half-Heusler TiPtGe, +1.6% (001) biaxial strain
functional: DFT-PBEsol
volume: 17 Å³ per atom